Simulation summary

Formula & Symmetry & Method & Result \\
\hline
orthorhombic Mg4Ag5 & Immm & r2SCAN & field gradient Vzz (Mg) 0.19 ×10²¹ V/m²; field gradient's asymmetry (Mg) 0.09; quadrupole coupling size (Mg) 0.915 MHz; highest NQR line (Mg) 0.274 MHz \\
triclinic Cu2Fe3Sb(PO4)6 & P1 & r2SCAN+U shifted to the HSE06 gap & onset of direct absorption at 1 per μm 3.04 eV; calculated onset above band gap 0.17 eV; onset of direct absorption at 10 per μm 3.95 eV; direct absorption at 589 nm 0.00 per μm; efficiency of an ideal solar cell 0.5 μm thick by direct absorption 3.8 % \\
monoclinic Ru2Al9 & P2_1/c & r2SCAN & colour CIELAB (L*) 77; colour CIELAB (a*) 0.00; colour CIELAB (b*) -1; colour CIELAB (C*) 1 \\
monoclinic LaZrTaN3 & P2_1/m & r2SCAN & electrons per atom (filled shells, Ta 5d) 3.2; band centre from the Fermi level (filled shells, Ta 5d) -3.54 eV; electrons per atom (filled shells, N 2p) 4.0; band centre from the Fermi level (filled shells, N 2p) -4.34 eV \\
orthorhombic BaCeO3 & Imma & r2SCAN & elastic constant (C44) 47.8 GPa; elastic constant (C55) 45.9 GPa; elastic constant (C66) 37.8 GPa \\
Na2CuF4 & P21/c & r2SCAN & site moments (Cu) 0.77 μB \\
monoclinic C7H14BiNO2S2 & P2_1 & r2SCAN shifted to the HSE06 gap + SOC & refractive index at long wavelengths 1.90; electronic permittivity 3.62; refractive index at 589 nm 1.98; birefringence at long wavelengths 0.060; birefringence at 589 nm 0.068; Abbe number 16 \\
orthorhombic FeHf5Te3 & Pnma & r2SCAN & site moments (Fe) 1.55 μB \\
CrTa2O6 & P42/mnm & r2SCAN+U & states at the Fermi level 0.21 per eV per atom \\
trigonal Cs2LiVCl6 & P-3m1 & r2SCAN+U+rVV10 & bulk over shear modulus 1.85; longitudinal sound speed 3.17 km/s; transverse sound speed 1.78 km/s; mean sound speed 1.98 km/s; Debye temperature 198 K; minimum lattice thermal conductivity 0.42 W/(m K) \\
Pd2CuSn & Pmmn & r2SCAN & formation energy -0.39 eV/atom \\
monoclinic La3Mg7Ge4 & C2/m & r2SCAN & absorption of a small sphere in water (400 to 700 nm) 13 μm²/μm³; absorption of a small sphere in water (700 to 1350 nm) 4.6 μm²/μm³ \\
BiNbNiSe3 & P21/m & r2SCAN & mean Bader basin volume (Bi) 33.5 Å³; mean Bader basin volume (Ni) 12.4 Å³; mean Bader basin volume (Nb) 13.3 Å³; mean Bader basin volume (Se) 28.6 Å³ \\
KLaTeSe & R3m & r2SCAN+rVV10 & electron mass (in the ab plane) 0.60 m_e; electron mass (along c) 0.70 m_e \\
orthorhombic BaRh3Ge2 & Imma & r2SCAN & mean interband ε2 from 800 to 2500 nm 19 \\
tetragonal Sc2CuAuC & P4/mmm & r2SCAN & reflectance (450 nm) 47 %; reflectance (550 nm) 51 %; reflectance (633 nm) 48 %; reflectance (650 nm) 48 % \\